Calculated properties

At the r2SCAN+rVV10 level, the reaction 1/2 H2(g) → H(surface) on initially clean W(110) after adsorption of 1.2 H atoms per nm² (0.85 nm² surface cell) (remark: this method missed its lab check) shows an integral reaction energy at this coverage, averaged from zero coverage of -0.85 eV.
At the HSE06 ΔSCF on r2SCAN+rVV10 geometries level, a C atom (in CH3; bonded to 3 H, and to Al of the surface; one of 2 alike) of reacted InMe3 (split into CH3In (on O) and 2 × CH3 (on Al)) on clean α-Al<sub>2</sub>O<sub>3</sub>(0001) surface (surface coverage 0.73 nm⁻²) (remark: its lab check passed, but had no case like this; other products may be lower) shows a BE(C 1s) relative to E<sub>vac</sub> of the surface prior to adsorption (single-line experimental calibration) of 288.31 eV.
According to LAK on r2SCAN geometries, an O atom (bonded to 2 Ga and 1 Zn; 3.10 Å from the defect) at an O vacancy holding one H (charge +1; as H on metal; the missing O was bonded to 3 In and 1 Ga; nearest metals Ga at 1.9 Å, In at 2.5 Å, In at 2.5 Å, In at 2.6 Å and Ga at 3.3 Å) in InGaZnO<sub>4</sub> in a low-density amorphous state at 5.53 g/cm³ (remark: such values missed their lab check; a learned potential made the glass) has a C_Q (e²qQ/h) of ¹⁷O of 5.29 MHz.
At the RPBE on rescaled r2SCAN geometries level, an isolated [111] nanowire with a diameter of 1.56 nm, made of cubic AlRu (space group Pm-3m, No. 221) (periodic Al<sub>37</sub>Ru<sub>37</sub> cell of 74 atoms, current parallel to the wire, at 300 K) (remark: not checked against measurements; functionals differ widely on its moments; the k-mesh may miscount a channel) shows a ballistic conductance for a Fermi level shift of -0.2 eV of 18.0 G₀, a ballistic conductance for a Fermi level shift of -0.1 eV of 13.9 G₀, a ballistic conductance for a Fermi level shift of +0.1 eV of 12.1 G₀ and a ballistic conductance for a Fermi level shift of +0.2 eV of 11.1 G₀.
At the r²SCAN level, oxygen at the coincidence-lattice interface of molybdenum (110) with the aluminum-terminated (0001) face of α-phase Al<sub>2</sub>O<sub>3</sub> (preferred interstitial site, one solute in every 0.77 nm², 11:4 surface cells coincident, 7.1° twist, Al<sub>2</sub>O<sub>3</sub> lattice strained by 2.4% and -3.9%) (remark: not checked against measurements; an idealized interface, with no sites tried inside the Al2O3; the cell's two interfaces act on each other across the thin layer) shows a segregation energy with respect to the interstitial solute in bulk Mo (negative if bound) of -4.06 eV.
According to r2SCAN+rVV10//rev-vdW-DF2, scission of surface-bound CH<sub>2</sub>C(C)CHC into surface-bound CH<sub>2</sub>CCHC and a carbon adatom on Ru(0001) (remark: not checked against measurements) has an energy change of the surface reaction, each species adsorbed on its own of 0.06 eV.
According to B2GP-PLYP-D3(BJ)//ωB97X-D3(BJ), the gas-phase DEA reaction SnFCl + e⁻ → SnF + Cl⁻ (remark: not checked against measurements) has a thermodynamic threshold energy at 0 K of 0.51 eV.
At the r2SCAN+rVV10 level, the reaction SiH3CH3(g) → SiH2CH3* + H* (dissociative adsorption) at the two atoms of one dimer (bare Si and bare Si) on clean Si(001)-2×1, with one As atom in the nearest like top site that isn't bonded to the site (2.36 nm² cell) shows a transition-state interatomic distance of the Si–Si bond made in the reaction of 2.84 Å, a d(H–Si) at the TS (bond formed) of 1.59 Å, a transition-state interatomic distance of the Si–H bond broken in the reaction of 1.74 Å and a minimum possible magnitude of the imaginary frequency at the saddle point of 154 cm^-1.
At the transition-state theory on rev-vdW-DF2//r2SCAN+rVV10 level, H2 adsorbed on a full inhibitor layer of hexafluoroacetylacetone (enol) (bound by Hhfac + NH2* → C5HO2F6* + NH3; 1.7 per nm²) on amorphous Si3N4 with 4.3 NH2 and 4.3 NH per nm² (1.16 nm² cell, gas at 10 Pa) (remark: r2SCAN+rVV10 missed its lab check on layers' densities and losses; one patch of a glass that a learned potential made; the slab has a lower form) shows a log10 θ<sub>eq</sub> of the intact molecule at 250 °C, neglecting reactions of -7.1.
At the HSE level, a C substitutional on O (C<sub>O</sub>) in monoclinic ZrO<sub>2</sub> (charge-state-specific ground-state geometry) (remark: its two charges lie on unlike sites or axes; not checked against measurements) shows a transition level (3+/2-) above E<sub>v</sub> of 2.99 eV, a pressure coefficient of ε(+3/-2) − E<sub>V</sub> of 8 meV/GPa and a d[E<sub>C</sub> − ε(+3/-2)]/dP of -12 meV/GPa.
At the r²SCAN level, an In atom (bonded to 5 O; to 6 O without the defect; 2.69 Å from the defect) at an O vacancy (charge +2; the missing O was bonded to 3 In and 1 Zn; nearest metals Zn at 2.1 Å, In at 2.4 Å, In at 2.6 Å, In at 2.7 Å and Zn at 2.8 Å) in amorphous In-Zn mixed oxide with a molar In-to-Zn ratio of 1:1 (remark: such values missed their lab check, which had only other elements; a learned potential made the glass; the sign means little, as η is near 1) shows a ¹¹⁵In NQCC (C_Q) of -169 MHz and an asymmetry parameter η of the electric field gradient tensor of 0.94.
At the harmonic transition-state theory on r2SCAN+rVV10//rev-vdW-DF2 level, the loss of one H atom from adsorbed CH<sub>3</sub>C(CH<sub>2</sub>)NC to the Ni/Si-terminated NiSi(111) surface, leaving CH<sub>3</sub>C(CH)NC* and H* (remark: the same calculation in rev-vdW-DF2 missed its lab check on barriers; the surface itself rearranges; the barrier may be far too high, as the path may not begin at the reactant's lowest pose) shows a base-10 logarithm of the forward reaction rate constant in s⁻¹ at 200 °C of -1.5, a base-10 logarithm of the forward reaction rate constant in s⁻¹ at 300 °C of 1.2, a base-10 logarithm of the forward reaction rate constant in s⁻¹ at 400 °C of 3.1 and a log10 of the reverse rate coefficient in s⁻¹ per surface site at 300 °C, for unit coverages of the reacting species of 0.9.
According to r²SCAN, a vacancy of Al in wurtzite AlN (space group P63mc) (net spin 3 μB at charge 0 and 2 μB at charge -1) (remark: such values missed their lab check) has a PL FWHM (0 K, electron capture, initial charge 0) of 0.41 eV and an emission linewidth at 0 K for hole capture by the -1 charge state of 0.48 eV.
According to rev-vdW-DF2, Cu(111) slab with a NO adsorbate layer (surface cell area 0.9 nm²) has a coverage-averaged adsorption energy at 14.4/nm², per adsorbate, negative when stable of -1.12 eV and a coverage-averaged adsorption energy at 17.7/nm², per adsorbate, negative when stable of -0.93 eV.
According to r2SCAN+rVV10, Si-doped tetragonal HfO<sub>2</sub> (P42/nmc) with 18.8% of the cation sites substituted (σ = 0, single SQS configuration, Hf<sub>26</sub>Si<sub>6</sub>O<sub>64</sub>) (remark: this method missed its lab check; the monoclinic phase is strongly distorted; the tetragonal cell is distorted, and is tetragonal only on average) has a total energy relative to monoclinic of -34.7 meV per formula unit.
At the HISS level, an O vacancy near the interface of SiO2 on the polar faces of GaN (2.5 Å into the amorphous SiO2 from interface 1, the Ga face, (0001), of GaN against SiO2, at a site bonded to 2 Si) (remark: one site in one model; a lower state of another sort isn't counted; the defect moves or rebonds away from this site; a charge may be bound only by the small cell; the same calculation in HSE06 missed its lab check) shows a U_eff (q = +1) of -1.64 eV.